Calculations on Na migration by the vacancy mechanism in NbC (space group Fm-3m) (on Nb's site, paired with a vacancy of Nb) with r2SCAN meta-GGA (remark: this method missed its lab check; an upper bound) yield an E_a for diffusion at constant c_v of 4.71 eV.

Calculations on vacancy-mediated silver diffusion in titanium disilicide (space group Cmcm) (Si-site substitution plus Si vacancy, a < c < b cell convention) with optB86b-vdW on r2SCAN geometries (remark: the same calculation in r2SCAN missed its lab check) yield an E_a for diffusion at constant c_v of 0.81 eV.

Calculations on Sb migration by the vacancy mechanism in Al3Sc (space group Pm-3m) (on Al's site, paired with a vacancy of Al) with RPBE on r2SCAN geometries (remark: the same calculation in r2SCAN missed its lab check) yield an E_a for diffusion at constant c_v of 0.60 eV.

With optB86b-vdW on r2SCAN geometries, we obtain for vacancy-mediated bismuth diffusion in Al3Ru2 (space group I4/mmm) (substitutional on the Al site, paired with V_Al) (remark: the same calculation in r2SCAN missed its lab check; an upper bound) an E_a for diffusion at constant c_v of 0.91 eV.

With optB86b-vdW on r2SCAN geometries, we obtain for vacancy-mediated yttrium diffusion in tantalum hemicarbide (space group P-3m1) (substitutional on the Ta site, paired with V_Ta) (remark: the same calculation in r2SCAN missed its lab check) an E_a for diffusion at constant c_v of 2.88 eV.

With r2SCAN meta-GGA, we obtain for Mg migration by the vacancy mechanism in TiSi (space group Pnma) (on Si's site, paired with a vacancy of Si, axes b < c < a) (remark: this method missed its lab check; an upper bound) an E_a for diffusion at constant c_v of 2.90 eV.

With PBEsol on r2SCAN geometries, we obtain for vacancy-mediated magnesium diffusion in AlMo3 (space group Pm-3n) (substitutional on the Mo site, paired with V_Mo) (remark: the same calculation in r2SCAN missed its lab check; an upper bound) an E_a for diffusion at constant c_v of 2.74 eV.

Calculations on vacancy-mediated gallium diffusion in tungsten carbide (space group P-6m2) (substitutional on the W site, paired with V_W) with optB86b-vdW on r2SCAN geometries (remark: the same calculation in r2SCAN missed its lab check) yield an E_a for diffusion at constant c_v of 2.65 eV.

Calculations on K migration by the vacancy mechanism in MoN (space group Pnma) (on Mo's site, paired with a vacancy of Mo, axes b < c < a) with PBEsol on r2SCAN geometries (remark: the same calculation in r2SCAN missed its lab check; the perfect host can distort, which makes this less sure; a structure wasn't relaxed in its final electronic state) yield an E_a for diffusion at constant c_v of 2.52 eV.

Calculations on Be migration by the vacancy mechanism in RuTi (space group Pm-3m) (on Ti's site, paired with a vacancy of Ti) with r2SCAN meta-GGA (remark: this method missed its lab check; may not be converged with the cell's size; an upper bound) yield an E_a for diffusion at constant c_v of 3.02 eV.

With r2SCAN meta-GGA, we obtain for vacancy-mediated iron diffusion in niobium disilicide (space group P6222) (substitutional on the Nb site, paired with V_Nb) (remark: this method missed its lab check; an upper bound) an E_a for diffusion at constant c_v of 4.54 eV.

Calculations on vacancy-mediated potassium diffusion in dimolybdenum carbide (space group Pbcn) (Mo-site substitution plus Mo vacancy, a < c < b cell convention) with PBEsol on r2SCAN geometries (remark: the same calculation in r2SCAN missed its lab check) yield an E_a for diffusion at constant c_v of 2.29 eV.